Computed values

## AgPtHf₄ (P4/mmm, no. 123)
r2SCAN results
average Bader volume of Hf: 17.5 Å^3
average Bader volume of Pt: 24.0 Å^3
average Bader volume of Ag: 23.4 Å^3

## Ac2PtO4 (Cmce)
r2SCAN results
average Bader volume of Pt: 20.9 Å^3
average Bader volume of Ac: 21.0 Å^3
average Bader volume of O: 13.2 Å^3

## CrCoNi6 (Amm2)
r2SCAN results
average Bader volume of Cr: 9.6 Å^3
average Bader volume of Co: 10.8 Å^3
average Bader volume of Ni: 11.0 Å^3

## RhPd4In5 (P4/mmm)
r2SCAN results
average Bader volume of Rh: 18.4 Å^3
average Bader volume of Pd: 18.4 Å^3
average Bader volume of In: 16.0 Å^3

## Pt₅Co₅Fe₂ (C2/m, no. 12)
r2SCAN results
average Bader volume of Fe: 9.8 Å^3
average Bader volume of Co: 10.5 Å^3
average Bader volume of Pt: 17.2 Å^3

## TiAgKSe₃ (P2₁/m, no. 11)
r2SCAN+rVV10 results
average Bader volume of K: 20.8 Å^3
average Bader volume of Ag: 19.0 Å^3
average Bader volume of Ti: 9.9 Å^3
average Bader volume of Se: 31.0 Å^3

## IrAgNaF₆ (P-31c, no. 163)
r2SCAN results
average Bader volume of Na: 8.3 Å^3
average Bader volume of Ag: 20.2 Å^3
average Bader volume of Ir: 12.5 Å^3
average Bader volume of F: 15.0 Å^3

## Au₃CsSi (C2/m, no. 12)
r2SCAN results
average Bader volume of Cs: 36.6 Å^3
average Bader volume of Au: 27.8 Å^3
average Bader volume of Si: 13.5 Å^3

## InPtPu (P-62m, no. 189)
r2SCAN results
average Bader volume of Pu: 21.3 Å^3
average Bader volume of Pt: 25.7 Å^3
average Bader volume of In: 20.3 Å^3

## CoTl₃Na₃Br₈ (R-3m, no. 166)
r2SCAN+U+rVV10 results
average Bader volume of Na: 9.6 Å^3
average Bader volume of Tl: 32.3 Å^3
average Bader volume of Co: 12.1 Å^3
average Bader volume of Br: 38.4 Å^3

## Ca2CuUS5 (Cmc21)
r2SCAN results
average Bader volume of Ca: 14.3 Å^3
average Bader volume of Cu: 13.6 Å^3
average Bader volume of U: 18.4 Å^3
average Bader volume of S: 29.8 Å^3

## HfCs₂I₄Br₂ (C2/m, no. 12)
r2SCAN+rVV10 results
average Bader volume of Cs: 39.2 Å^3
average Bader volume of Hf: 13.5 Å^3
average Bader volume of I: 48.2 Å^3
average Bader volume of Br: 38.7 Å^3

## Pd₆CrV (P4/mmm, no. 123)
r2SCAN results
average Bader volume of V: 10.1 Å^3
average Bader volume of Cr: 10.9 Å^3
average Bader volume of Pd: 16.1 Å^3

## In₇Ir₄Ca₃ (C2/m, no. 12)
r2SCAN results
average Bader volume of Ca: 14.1 Å^3
average Bader volume of Ir: 28.6 Å^3
average Bader volume of In: 21.7 Å^3

## Sn₂ZnBa₂ (C2/m, no. 12)
r2SCAN results
average Bader volume of Ba: 30.6 Å^3
average Bader volume of Zn: 23.6 Å^3
average Bader volume of Sn: 40.8 Å^3

## Ga₄AuSr₂Ge₃ (P-4m2, no. 115)
r2SCAN results
average Bader volume of Sr: 19.5 Å^3
average Bader volume of Au: 27.2 Å^3
average Bader volume of Ga: 19.1 Å^3
average Bader volume of Ge: 24.7 Å^3

## AgRuP₂O₈ (C2/m, no. 12)
r2SCAN results
average Bader volume of Ag: 18.3 Å^3
average Bader volume of Ru: 10.0 Å^3
average Bader volume of P: 2.9 Å^3
average Bader volume of O: 14.3 Å^3

## Ba6IrGa (Pm)
r2SCAN results
average Bader volume of Ba: 53.8 Å^3
average Bader volume of Ir: 37.9 Å^3
average Bader volume of Ga: 34.6 Å^3

## CsNa2Cl3·2H2O (C2/c)
r2SCAN results
average Bader volume of Cs: 37.0 Å^3
average Bader volume of Na: 9.0 Å^3
average Bader volume of O: 19.9 Å^3
average Bader volume of H: 2.2 Å^3
average Bader volume of Cl: 35.2 Å^3

## SnTaTi (I4/mmm, no. 139)
r2SCAN results
average Bader volume of Ti: 12.4 Å^3
average Bader volume of Ta: 18.5 Å^3
average Bader volume of Sn: 27.5 Å^3

## TaLiO₃ (C2/m, no. 12)
r2SCAN results
average Bader volume of Li: 3.4 Å^3
average Bader volume of Ta: 9.3 Å^3
average Bader volume of O: 15.7 Å^3

## Cu₂NaKSe₂ (P-3m1, no. 164)
r2SCAN results
average Bader volume of K: 20.7 Å^3
average Bader volume of Na: 9.3 Å^3
average Bader volume of Cu: 18.4 Å^3
average Bader volume of Se: 32.3 Å^3

## Pt₃La (R-3m, no. 166)
r2SCAN results
average Bader volume of La: 19.7 Å^3
average Bader volume of Pt: 19.2 Å^3

## Ba₃As₂ (I-42d, no. 122)
r2SCAN+rVV10 results
average Bader volume of Ba: 31.4 Å^3
average Bader volume of As: 45.4 Å^3